Q: What does LAK on r2SCAN geometries give for a Ga atom (bonded to 4 O; 3.72 Å from the defect) at interstitial H (charge -1; as H on metal; nearest metals Zn at 1.6 Å, Zn at 1.8 Å, Zn at 3.0 Å, Zn at 3.6 Å and Ga at 3.7 Å) in amorphous In-Ga-Zn oxide (In:Ga:Zn = 3:1:2) (remark: such values missed their lab check; a learned potential made the glass; usually not the lowest form at this charge; includes a lasting rearrangement of the glass)?
A: The quadrupole interaction constant C_Q of the ⁷¹Ga nucleus is 24.4 MHz.

Task: estimate the RPBE//r2SCAN+rVV10 result for the etch step *ZrF2 + HCl(g) → *ZrF2-Cl + H (on 1 O) (HCl splitting its H-Cl bond) on fluorinated monoclinic ZrO2(001), with 7.5 bridging F per nm² (simulation box with 1.07 nm² in-plane area) (remark: not checked against measurements).
Answer: energy change on forming the product from the separated reactants -0.47 eV

Task: estimate the RPBE//r2SCAN+rVV10 result for the ligand transfer F* + Al(CH3)2(OCH3) → OCH3* + AlF(CH3)2, which hands OCH3 to a top La atom (originally bonded to 9 F) on LaF3(0001) (periodic surface cell, 1.33 nm² in area) (remark: r2SCAN+rVV10 missed its lab check on barriers; a higher saddle may lie on the way; a lower path may exist; other bonds change too).
Answer: reaction barrier with respect to the adsorbed reactant 1.08 eV, ETS − E_separated reactants 0.19 eV, backward barrier from the adsorbed product state 0.84 eV and overall activation energy with desorption included, taken as the largest climb from any state to a later one 1.08 eV

Q: What does HSE06 ΔSCF on r2SCAN geometries give for an O atom (neighbours In at 2.06 Å (which has 5 O), In at 2.09 Å (6 O), In at 2.09 Å (6 O); 2.95 Å from the defect) at an O vacancy (charge 0; the missing O was bonded to 4 In; nearest metals In at 1.7 Å, In at 2.0 Å, In at 2.5 Å, In at 2.9 Å and Zn at 3.7 Å) in amorphous indium gallium zinc oxide with an atomic ratio of In:Ga:Zn = 10:1:1 (remark: not checked against measurements; a learned potential made the glass)?
A: The O 1s chemical shift in binding energy, referenced to the average of all O sites in the defect-free film is -0.02 eV.

Q: What does transition-state theory on r2SCAN+rVV10 give for one adsorbed Co atom on a (111)-oriented Al substrate compressed by 3% along both in-plane directions (remark: not checked against measurements; the adatom is metastable, as it's lower once it enters or rearranges the surface; functionals disagree on its spin; only a scale, as the barrier is under 3 kT)?
A: The Γ_hop per path in the easiest direction at 250 °C is 2.5e+11 s⁻¹ and the Γ_hop per path in the easiest direction at 400 °C is 4.5e+11 s⁻¹.

Q: What does DD-PBE0 on HSE06 geometries give for a vacancy of O next to a vacancy of O in ZrSiO4 (space group I41/amd) (charge -1, spin 1/2, about C2 symmetry, nucleus: O with 1 Si at 1.62 Å and 2 Zr at 2.13 to 2.26 Å, 3.96 Å from the atom with the most spin, mean of 2 alike) (remark: this charge is never the stable one)?
A: The ¹⁷O Fermi contact term is -6.25 MHz, the ¹⁷O dipolar hyperfine coupling T (A∥ = a_iso + 2T) is -1.04 MHz and the integrated spin magnetization in the atom's Voronoi volume is 0.016 electrons.

Task: estimate the ωB97X-D3(BJ) result for the gas-phase ligand exchange RhCl3 + Si(CH3)3(N(CH3)2) → Rh(N(CH3)2)Cl2 + SiCl(CH3)3.
Answer: interatomic distance R(Si-Cl) of the newly created bond in the second product 2.08 Å, Mayer bond order between the newly bonded Si and Cl atoms in the second product 1.09 and partial atomic charge of silicon in the second product (Hirshfeld method) 0.39 e

Q: What does r2SCAN give for a Zn atom (bonded to 5 O; to 4 O without the defect; 2.99 Å from the defect) at an O vacancy with one H 4.2 Å away (charge -1; as H on metal; the missing O was bonded to 2 In and 2 Zn; the metals nearest to the vacant site are In at 1.6 Å, Zn at 2.0 Å, Zn at 2.5 Å, In at 3.1 Å and Zn at 3.3 Å) in indium zinc oxide (amorphous, 1 In per 2 Zn) (remark: not checked against measurements; a learned potential made the glass; it may ionize in a larger cell; metals trap two of the electrons, and in HSE06 such forms are almost never as stable as charge +1; without the cell's charged background, about 0.2 eV higher per unit of positive charge; with the core hole its sign may differ)?
A: The initial-state zinc 1s core-electron binding energy minus its mean value in the film without defects is -0.50 eV and the initial-state Zn 1s core-level binding energy shift relative to the same atom in the defect-free structure is -0.51 eV.

Task: estimate the r2SCAN result for antipolar orthorhombic (Pbca) Hf0.5Zr0.5O2 with uncompensated vacancies on 3.12% of the O sites (clamped to the polar phase's (001) plane at -2% biaxial strain, in its own lowest orientation, one quasi-random Hf16Zr16O62 cell) (remark: not checked against measurements).
Answer: relative energy with respect to the ferroelectric Pca2_1 film -41.4 meV per formula unit

Q: What does transition-state theory on r2SCAN+rVV10 give for the etch step (*Si)(*SiH)2Si• + PF5(g) → (*Si)(*SiH)2SiF + PF4(g) (the dangling bond taking F from PF5) on (110) surface of silicon with every outermost atom terminated by a single hydrogen atom (simulation box with 1.25 nm² in-plane area) (remark: this method missed its lab check on barriers; semilocal DFT tends to lower or remove radicals' barriers)?
A: The log10 of the reaction rate per free site in s⁻¹ from the gas phase at 1 Torr and 25 °C is -4.1, the log10 of the reaction rate per free site in s⁻¹ from the gas phase at 1 Torr and 250 °C is -1.8, the log10 of the reaction rate per free site in s⁻¹ from the gas phase at 1 Torr and 600 °C is -0.3, the log10 of the forward rate constant (s⁻¹) at 25 °C, starting from the adsorbed reactant is 4.1 and the log10 of the forward rate constant (s⁻¹) at 250 °C, starting from the adsorbed reactant is 7.5.

Q: What does r2SCAN with a full core hole give for an O atom (of a hydroxyl; neighbours Zn at 1.97 Å (which has 4 O), Zn at 1.97 Å (4 O), Zn at 2.10 Å (4 O); H at 0.986 Å; 0.99 Å from the defect) at interstitial H (charge +1; as a hydroxyl; nearest metals Zn at 2.4 Å, Zn at 2.5 Å, Zn at 2.6 Å, Ga at 2.9 Å and Zn at 3.2 Å) in amorphous In-Ga-Zn oxide (In:Ga:Zn = 2:1:3) (remark: such values missed their lab check; a learned potential made the glass; includes a lasting rearrangement of the glass)?
A: The E_onset(with defect) − E_onset(without defect) for the same atom's O K-edge absorption is 2.14 eV and the O K-edge XANES centroid shift (same atom, with defect minus without) is 0.77 eV.

Task: estimate the ωB97X-D3(BJ) result for the TS of the ligand exchange ReF6(g) + SiH2Cl2(g) → ReClF5(g) + SiH2ClF(g) (reaction path with 2S+1 = 2).
Answer: r(Re–F) for the bond being broken 2.13 Å, Re-F Mayer bond order (breaking bond) 0.41, r(Si–Cl) for the bond being broken 2.37 Å, Si-Cl Mayer bond order (breaking bond) 0.59, forming Re–Cl bond length 2.44 Å and MBO of the forming Re–Cl bond 0.71

Q: What does r2SCAN ΔSCF on r2SCAN+rVV10 geometries give for a C atom (bonded to 3 H and N) of intact adsorbed HNEtMe on Ir(111) surface with a 1/4 ML (2×2) oxygen overlayer in fcc hollow sites (0.98 nm⁻² coverage) (remark: its lab check passed, but had no case like this)?
A: The C 1s binding energy (referenced to the Fermi level, calibrated to one measured line) is 285.17 eV.

Task: estimate the r2SCAN+rVV10 result for the band of the torsion of OH bonded to Ga (mixed with the skeletal bend at Si bonded to four O; Ga-O stretch of O bonded to Ga and Si; 2 modes per cell) at the reacting site after the step O-H* + Si(OEt)4 → O-Si(OEt)3* + EtOH on a-InGaZnO4 with 6.9 surface OH sites per nm² (computational cell 1.2 nm² in area) (remark: such values missed their lab check in r2SCAN+rVV10; one small patch, and a learned potential made the glass; the product may have lower forms).
Answer: intensity-weighted average harmonic wavenumber 574 cm^-1 and harmonic wavenumber ν̃ of the deuterated analogue (D instead of H) 507 cm^-1

Q: What does r2SCAN give for Si3Ge (P-4m2) with Bi on 0.521% of the Si sites (1.9×10²⁰ cm⁻³) (ordered alloy, periodic array of neutral dopants, site beside 2 Si and 2 Ge, at the undoped r2SCAN lattice, site symmetry mm2, no spin-orbit coupling) (remark: the same calculation in HSE06 missed its lab check; another form is close in energy, and other methods may prefer it; the sampled k-points may miss some valleys)?
A: The optical effective mass m*_opt of the dopant-free host with as many extra electrons and a uniform neutralizing background is 0.451 m_0 and the bare plasma energy of the jellium-doped host at the same electron density is 0.759 eV.

Q: What does PBEsol on r2SCAN geometries give for a recoiling S atom in WS2 (2H polytype, bonded to 3 W, 150-atom cell at 0 K, at r2SCAN+rVV10's lattice, kicked along [-1 0.04 0.96 0.42], 4° from pointing at a bonded neighbour, on a line that passes 0.2 Å from the W atom 2.4 Å ahead, one trajectory after a recoil of 17.2 eV) (remark: not checked against measurements)?
A: The stored defect energy after relaxation is 6.10 eV.

Task: estimate the HSE06 result for a complex of interstitial H and a Mg dopant on a Ti site in rutile (TiO2) (charge 0, spin 1/2, about C1 symmetry, nucleus: O with 3 Ti at 1.93 to 1.98 Å, 2.69 Å from the atom with the most spin) (remark: this charge is never the stable one).
Answer: smallest-magnitude principal value of the ¹⁷O hyperfine tensor -0.02 MHz, ¹⁷O A-tensor eigenvalue of intermediate magnitude -0.14 MHz, ¹⁷O principal hyperfine coupling constant (largest in magnitude) -11.7 MHz and core-polarization contribution to the ¹⁷O isotropic hyperfine coupling constant 3.08 MHz

Task: estimate the rev-vdW-DF2 result for the transition state for diffusion of H into the TiN(100) surface (θ_H = 9.8 nm⁻² (7 atoms/cell), least-bound adatom between its lowest on-surface minimum and its lowest subsurface minimum at depth ≤ 2.15 Å, rest of the adlayer still adsorbed) (remark: rough, as the saddle is mainly a motion of other atoms; the saddle leads to a state with another adatom moved).
Answer: frequency ν of the softer of the two H vibrations perpendicular to the diffusion path, host held fixed 1316 cm^-1 and frozen-host vibration frequency of the hydrogen atom for the harder of its two modes transverse to the path 1482 cm^-1

Task: estimate the r2SCAN result for the Ti-F pair (Ti on Cu's site and F on Cu's site) in Cu (space group Fm-3m) (108-site supercell, 4.43 Å apart, on lattice sites 4.37 Å apart, sharing 1 host neighbour) (remark: this method missed its lab check on indium's pairs in Cu and Ag).
Answer: binding energy (positive for attraction) 0.062 eV

Task: estimate the RPBE at r2SCAN's lattice result for a complex of a vacant Sc site and a N dopant on an O site in cubic Sc2O3 (charge +1, C1 symmetry, local vibrational mode: the 2nd highest of 2, an asymmetric O-N-O stretch) (remark: its lab check passed, but had no case like this).
Answer: ω_harm 840 cm^-1

Q: What does HSE06 ΔSCF give for an O atom (bonded to 4 Hf at 2.16 to 2.30 Å; 3.1 Å from the defect's centre; 5.2 Å into the monoclinic HfO2 from the interface) at interstitial H (charge +1; 5.6 Å into the monoclinic HfO2 from the interface) in a stack of m-HfO2(001) on a-SiO2 (remark: atoms' shifts narrowly missed their lab check; one small model of the interface)?
A: The O 1s core-level shift relative to the same atom in the defect-free structure is 0.32 eV.

Q: What does rev-vdW-DF2 give for the reaction Cu(hfac)(cod)* → Cu(cyclo[CCH2CH2CHCHCH2CH2CH])(hfac)* + H* on Al-terminated θ-CuAl2(001) precovered with 21.9 Cu per nm² (1.83 nm² cell, cod: 1,5-cyclooctadiene, hfac: hexafluoroacetylacetonate) (remark: this method missed its lab check on clean surfaces' barriers; the surface itself rearranges; counts from the reactant's rearranged layer; the layer is metastable; the clean surface was searched harder than the layer; it binds differently on the clean surface)?
A: The coverage-induced shift of the transition-state energy from its clean-surface value, both relative to the gas phase is 0.48 eV.

Q: What does collision-limit rate theory on ωB97M-V//ωB97X-D3(BJ) give for the gas-phase protolysis Ni(tmeda)Cl2 + H2O2 → Ni(tmeda)(OOH)Cl + HCl (tmeda: tetramethylethylenediamine) (remark: this method missed its lab check on rates; no saddle was found, and the real rate may be far lower)?
A: The log10 P_rxn per collision (upper limit, 100 °C, high-P limit) is -11.1, the log10 P_rxn per collision (upper limit, 200 °C, high-P limit) is -8.9, the log10 P_rxn per collision (upper limit, 300 °C, high-P limit) is -7.5 and the log10 P_rxn per collision (upper limit, 400 °C, high-P limit) is -6.5.

Q: What does HSE06 on r2SCAN geometries give for the metal atom (of those within 4 Å) whose 1s level changes most at an O vacancy (charge +2) in amorphous In-Ga oxide (In:Ga = 1:2) (remark: such values missed their lab check, which had only other elements; a learned potential made the glass; some sites include a lasting rearrangement of the glass)?
A: The ¹¹⁵In C_Q magnitude (mean of 16 In sites) is 293 MHz, the smallest absolute ¹¹⁵In quadrupole coupling constant C_Q among 16 sites where the atom is In is 132 MHz, the highest absolute value of C_Q(¹¹⁵In) across 16 sites occupied by indium is 450 MHz and the standard deviation (1σ) of the magnitude of the ¹¹⁵In quadrupolar coupling constant C_Q over 16 In sites is 92 MHz.

Q: What does r2SCAN give for F added to a threefold-coordinated C atom (bonded to three Si) near the interface of SiO2 with the polar surfaces of 4H-SiC (model 3) (0.9 Å into the 4H-SiC from its (000-1) carbon-face interface with SiO2 (interface 2)) (remark: one site in one model; the site was built around H, so may be tight; a lower structure may be missing; not checked against measurements)?
A: The ΔEr for passivation at EF = (Ec + Ev)/2 of 4H-SiC (atoms exchanged with F2 molecules, negative = exothermic) is -2.58 eV and the passivation reaction energy (negative if exothermic) from HF, releasing 1/2 H2, Fermi level at mid-gap of 4H-SiC is 0.23 eV.

Task: estimate the r2SCAN result for Mn-doped wurtzite ZnO with Mn on 8.33% of cation sites (zero stress, single Zn44Mn4O48 SQS, lowest-energy unconstrained switching path found, 48 f.u. reversed) (remark: not checked against measurements; a structure has almost no gap, so the k-mesh may be too coarse).
Answer: activation barrier for ferroelectric switching 60.3 meV per formula unit

Task: estimate the PBEsol on rescaled r2SCAN geometries result for an additional S atom in a-Ta2N (one periodic cell, energetically preferred site, d(Ta) = 2.57, 2.57, 2.58, 2.62, 2.66, 2.66 Å, ZPE-uncorrected) (remark: not checked against measurements; a most stable site has a host atom moved to another place, and a lower one may have been missed; a learned potential made the glass).
Answer: dissolution energy per atom from gaseous triplet S2 at the most stable site -2.94 eV

Task: estimate the ωB97M-V//ωB97X-D3(BJ) result for the gas-phase dissociative ionization e⁻ + Nb(iPr)F4 → Nb(iPr)F3⁺ + F + 2 e⁻ (remark: not checked against measurements).
Answer: reaction threshold energy from thermochemistry at 0 K 12.48 eV

Task: estimate the all-electron r2SCAN ΔSCF on r2SCAN+rVV10 geometries result for a Hf atom (bonded to 4 F) of gaseous hafnium tetrafluoride (HfF4) (isolated gas-phase molecule) (remark: its lab check passed, but lacked some of these elements; less sure for a transition metal in a compound).
Answer: shift in Hf 4f7/2 core ionisation energy relative to hafnium attached to 4 Cl in HfCl4 gas 0.93 eV

Q: What does r2SCAN+rVV10 give for one S atom on free-standing monolayer 1H-MoS2 with O in place of one S of the upper face (at the transition state for passing through) (remark: bonds of the sheet break open; the guest pulls one of the sheet's atoms from its place; changing places with one of the sheet's atoms may be far easier; within the noise)?
A: The 3rd highest harmonic vibrational frequency of the guest (sheet fixed) is 45 cm^-1.

Task: estimate the LAK on r2SCAN geometries result for GaAlAs2 (P-4m2) with Mg on 3.12% of the Al sites (3.4×10²⁰ cm⁻³) (ordered alloy, periodic array of neutral dopants, at the undoped r2SCAN lattice, no spin-orbit coupling) (remark: the same calculation in HSE06 missed its lab check).
Answer: optical mass for E ∥ c in the rigid-band model of the undoped crystal at matched hole density 0.482 m_0 and rigid-band basal-plane (⊥ c) hole optical mass of the dopant-free host at the same carrier concentration 0.484 m_0

Task: estimate the HSE06 on r2SCAN geometries result for a Ga atom (neighbours O at 1.83, 1.87, 1.88 and 1.90 Å; nearest metal In at 3.11 Å; 6.9 Å from the defect) at an O vacancy holding one H (charge 0; as H on metal; the missing O was bonded to 1 In and 2 Ga; nearest metals Ga at 1.7 Å, Ga at 2.1 Å, In at 3.0 Å, Ga at 3.2 Å and Ga at 3.3 Å) in amorphous indium gallium zinc oxide with an atomic ratio of In:Ga:Zn = 1:4:1 (remark: a learned potential made the glass; it may ionize in a larger cell; this form is never the stable one in HSE06).
Answer: site-projected s spin magnetisation (PAW sphere) 0.005 electrons, p-projected spin density integrated over the atomic PAW sphere 0.003 electrons and local d spin magnetization in the PAW sphere 0.001 electrons